First-principles data

According to r2SCAN+rVV10, a (131)-oriented surface of Sc6S5 [C2/m] has a work function of 2.87 eV.

At the DFT-r2SCAN level, a (100)-oriented surface of BiRhSe [P213] shows an adsorption energy of whole H2 in r2SCAN of -0.46 eV.

At the DFT-r2SCAN level, Sc2Mo3Si4 [Pnma] shows a net moment of 0.00 μB/atom.

According to DFT-r2SCAN, Hf3GeC2 [P63/mmc] has an energy of formation of -1.00 eV/atom.

According to DFT-r2SCAN, ZrTa5C6 [C2/m] has a shear modulus of 223 GPa and a Young's modulus of 543 GPa.

At the DFT-r2SCAN level, a (001)-oriented surface of YTaGe [P4/nmm] shows a surface energy of 0.97 J/m2.

According to DFT-r2SCAN, the He_i defect in ruthenium(VI) oxide (RuO3) [P6322] has a binding energy of one added He atom of -1.19 eV, a volume that one added He atom takes up of 5.2 Å³ and a change of the cell's net moment with one He atom added of 0.00 μB.

According to r2SCAN+rVV10, without spin-orbit coupling, averaged at 300 K, over all directions, BiScS3 [R3c] has a mean hole mass of 1.01 mₑ.

At the HSEsol level, CdAsP [Pna21] shows a computed least direct gap of 1.93 eV, a density of 4.92 g/cm³ and an energy above competing phases of 26 meV/atom.

According to r2SCANh, thiospinel CoRh2S4 [Fd-3m] has an energy of formation of -0.74 eV/atom.

At the the study of a defect in HSE06 (with r2SCAN+rVV10's lattice and size correction) level, the Al_Cd defect in cadmium fluorosulfate (CdS2O6F2) [P-3] shows a defect's donor level by HSE06, below the conduction-band bottom of 0.95 eV and a defect's deepest level by HSE06, from the nearer band edge of 0.95 eV.

At the DFT-r2SCAN level, a (110)-oriented surface of MgIr2Al [Fm-3m] shows a work function of 4.60 eV.